According to r2SCAN+rVV10, a Pca2_1 Hf0.5Zr0.5O2(001) ferroelectric capacitor with Mo(001) electrodes under short-circuit boundary conditions (8 cation planes thick, ordered alloy, bcc Mo strained to fit the film, abrupt single-domain model, polarization counted from cubic fluorite, at the interface that the polarization points away from) (remark: not checked against measurements; the electrode is strained by up to 5.6%) has an areal density of contacts between zirconium in the film and molybdenum in the electrode of 7.6 per nm², a minimum Zr(film)–Mo(electrode) interatomic distance d_min of 3.04 Å and an avg. contact length, film Zr to electrode Mo of 3.28 Å.